DFT results

r2SCAN run on monoclinic strontium calcium bismuth oxide (Sr2CaBiO6) in #14 finished: net magnetization = 0.10 μ_B/atom
r²SCAN+rVV10 run on orthorhombic lithium protactinium zirconium selenide (LiPaZrSe4) in #74 finished: net magnetization = 0.28 μ_B/atom
r2SCAN run on orthorhombic Nb11Co4Ir9 intermetallic in #65 finished: net magnetization = 0.00 μ_B/atom
r²SCAN+rVV10 run on tetragonal Br1 Cs2 I5 Tc1 in #107 finished: net magnetization = 0.00 μ_B/atom
r²SCAN+U+rVV10 run on monoclinic Cl1 Ni1 O2 Sb1 in #11 finished: net magnetization = 0.00 μ_B/atom
r²SCAN+rVV10 run on rhombohedral yttrium indium uranium telluride (Y3In3UTe8) in #166 finished: net magnetization = 0.00 μ_B/atom
r2SCAN run on monoclinic calcium palladium aluminum oxide (Ca2PdAlO6) in #14 finished: net magnetization = 0.00 μ_B/atom
r2SCAN run on Ti3V3Pt2 in Pmm2 finished: net magnetization = 0.00 μ_B/atom
r²SCAN+U run on FeZr(PO4)3 in Pna21 finished: net magnetization = 0.00 μ_B/atom
r²SCAN+U run on cubic yttrium gallium chromium oxide (Y3Ga3Cr2O12) in #230 finished: net magnetization = 0.00 μ_B/atom
r²SCAN+U+rVV10 run on WBrCl3 in P-1 finished: net magnetization = 0.00 μ_B/atom
r2SCAN run on orthorhombic yttrium cobalt sulfide (Y7Co2S2) in #44 finished: net magnetization = 0.00 μ_B/atom
r2SCAN run on tetragonal NbV5Ru4 intermetallic in #123 finished: net magnetization = 0.00 μ_B/atom
r²SCAN+U run on monoclinic Fe3 O16 P4 in #14 finished: net magnetization = 0.52 μ_B/atom
r2SCAN run on tetragonal Sc2ZrAl intermetallic in #139 finished: net magnetization = 0.00 μ_B/atom
r²SCAN+U run on tetragonal F1 Mn1 O3 Sr2 in #129 finished: net magnetization = 0.00 μ_B/atom
r2SCAN run on trigonal Co1 O2 Se2 Sr2 Zn1 in #156 finished: net magnetization = 0.00 μ_B/atom
r2SCAN run on tetragonal Y8Zn intermetallic in #139 finished: net magnetization = 0.00 μ_B/atom
r2SCAN run on monoclinic Mn2PdZn9 intermetallic in #12 finished: net magnetization = 0.00 μ_B/atom
r2SCAN run on MoMnRh2 in I4/mmm finished: net magnetization = 0.00 μ_B/atom
r2SCAN run on cubic plutonium oxide (PuO3) in #221 finished: net magnetization = 0.50 μ_B/atom
r2SCAN run on hexagonal titanium vanadium antimonide (Ti6VSb2) in #189 finished: net magnetization = 0.00 μ_B/atom
r2SCAN run on orthorhombic potassium iron neptunium sulfide (KFeNp2S4) in #63 finished: net magnetization = 0.00 μ_B/atom
r2SCAN run on tetragonal niobium manganese iron boride (Nb2MnFe5B2) in #127 finished: net magnetization = 0.00 μ_B/atom
r2SCAN run on K2HgNp3O12 in C2/m finished: net magnetization = 0.06 μ_B/atom
r²SCAN+U+rVV10 run on trigonal thallium plutonium vanadium chloride (TlPuVCl6) in #163 finished: net magnetization = 0.00 μ_B/atom
r2SCAN run on monoclinic As3 Fe2 Te1 in #6 finished: net magnetization = 0.01 μ_B/atom
r2SCAN run on orthorhombic ZrTiCo intermetallic in #74 finished: net magnetization = 0.00 μ_B/atom
r²SCAN+rVV10 run on rhombohedral rubidium cerium vanadium sulfide (Rb4Ce3VS8) in #166 finished: net magnetization = 0.31 μ_B/atom
r2SCAN run on ScFeCo2Sb2 in Pmn21 finished: net magnetization = 0.50 μ_B/atom
r2SCAN run on monoclinic Nb4NiRu5 intermetallic in #12 finished: net magnetization = 0.00 μ_B/atom
r²SCAN+rVV10 run on rhombohedral thallium silver neptunium sulfide (TlAg2Np3S8) in #160 finished: net magnetization = 0.66 μ_B/atom